Calculated properties

HfTi3Se8 (#12), +1.5% biaxial strain in the (001) plane, other dimensions held by PET-MAD-S 1.6 (machine-learned potential) → ΔE vs. the undeformed cell 3.419 meV per atom, half-trace of the in-plane stress tensor (compression negative) 1.617 GPa
HfZrSnS3Se3 (#8) by r²SCAN+D3(BJ) → formation enthalpy -1.28 eV/atom
WCr4Mo2 (#166) by MACE-MPA-0 (machine-learned potential) → lowest optical-branch frequency at the BZ center (negative for an imaginary mode) 154.1 cm^-1
RuCuCo (#25) by LDA → electronic density of states near the Fermi level (within about 0.2 eV) 1.269 states/eV per atom, spin polarisation near the Fermi level -40.83 %, maximum spin magnetic moment on a single atom 1.504 μB
Cd2SiGeO6 (#148), R-3 order with 100% unlike pairs by mBJ → theoretical bandgap energy 4.00 eV
WCoRu3 (#8), +1% uniaxial strain along [001] by PBEsol → volume 13.2 A^3/atom
Ga2IBr (#12) by PET-OMAD-S+D3(BJ) (machine-learned potential) → formation enthalpy -0.58 eV/atom
Ga2TeSe (#186), -0.8% biaxial strain in the (0001) plane by r²SCAN+D3(BJ) (remark: doubtful) → c lattice constant 16.57 Å
Pb3SiO5 (I4/mcm) by HSE06 → volume 15.0 A^3/atom
SrAg3Al2 (P6/mmm), -3% uniaxial strain along [0001] by PBEsol → volume 20.1 A^3/atom
La6FeCoSn2 (#107) by PBEsol → electronic density of states near the Fermi level (within about 0.2 eV) 0.684 states/eV per atom
TiWAl6 (C2/m), +1% uniaxial strain along [100], other dimensions held by r2SCAN → mean nearest-neighbour (NN) spacing 2.682 Å, shortest Ti nearest-neighbour distance 2.685 Å, distance from titanium to the furthest atom in its first coordination sphere 2.873 Å
HfTaW6S12Se4 (#44), at 1 GPa by r2SCAN → theoretical bandgap energy 0.00 eV
AgCu8 (#148) by PET-OMat-S (machine-learned potential) → lowest optical-branch frequency at the BZ center (negative for an imaginary mode) 82.39 cm^-1
dry ice (carbon dioxide), at 1.5 GPa by v2-sregTM → m_e* 0.71 m_0
Cr2GeN (#194) by r²SCAN+SOC → electronic density of states near the Fermi level (within about 0.2 eV) 0.495 states/eV per atom, maximum spin magnetic moment on a single atom 2.683 μB, maximum absolute local orbital moment 0.022 μB
LiLuNiSi (#216) by LDA → m_e* 0.70 m_0
Pb6CdTe7 (#139) by PET-OMat-S (machine-learned potential) → volume 34.6 A^3/atom
Ag2In3Bi (#42) by PET-OMat-S (machine-learned potential) → lowest optical-branch frequency at the BZ center (negative for an imaginary mode) 30.17 cm^-1
Pd5AuC2 (#5), on the lattice of NiPd5C2 by HSE06 → theoretical bandgap energy 0.00 eV
MgCd2SSe2 (#8) by HSE06 → volumetric mass density 4.528 g/cm³, mean nearest-neighbour (NN) spacing 2.528 Å, lattice parameter along the a axis 14.02 Å, cell length b 4.242 Å, c lattice constant 5.981 Å, conventional unit cell angle β 115.1 deg
TiNi2Si6 (#71) by r2SCAN → distance from silicon to the furthest atom in its first coordination sphere 2.852 Å
RuCoPbO6 (#149), -2.25% uniaxial strain along [0001] by r²SCAN-L → theoretical bandgap energy 0.00 eV
Fe4Ir2GaGe (P-4m2) by optB86b-vdW → electronic density of states near the Fermi level (within about 0.2 eV) 0.537 states/eV per atom, spin polarisation near the Fermi level -27.82 %, maximum spin magnetic moment on a single atom 2.775 μB